Calculated properties

Task: estimate the r²SCAN+rVV10 shifted to the HSE06 gap result for Cs6HBr2Cl3 [C2/m, no. 12].
Answer: onset of direct absorption at 1 per μm 4.50 eV, computed onset above band gap 0.30 eV, onset of direct absorption at 10 per μm 4.97 eV, direct absorption at 589 nm 0.00 per μm and efficiency of an ideal solar cell 0.5 μm thick by direct absorption 0.0 %

Task: estimate the r²SCAN+U+rVV10 shifted to the HSE06 gap result for Tl2Fe(CO3)2 [C2/m, no. 12].
Answer: onset of direct absorption at 1 per μm 3.25 eV, computed onset above band gap 0.28 eV, onset of direct absorption at 10 per μm 4.56 eV, direct absorption at 589 nm 0.00 per μm and efficiency of an ideal solar cell 0.5 μm thick by direct absorption 2.2 %